DFT results

At the r2SCAN+rVV10 level, an O atom (in C4H10O3P; bonded to H and P; donating an H bond to O) of reacted BuPO3H2 (split into C4H10O3P (on Hf) and H (on O)) on hydroxylated monoclinic HfO2(-111) surface (2.3 terminal OH/nm², 2.3 bridging OH/nm²) (coverage 0.76 per nm²) (remark: other products may be lower) shows an O–H bond length of 1.00 Å, an O–P bond length of 1.57 Å, a length of the hydrogen bond donated to oxygen, measured between H and the acceptor of 1.66 Å and a height above the topmost non-hydrogen atom of the adsorbate-free surface of 1.3 Å.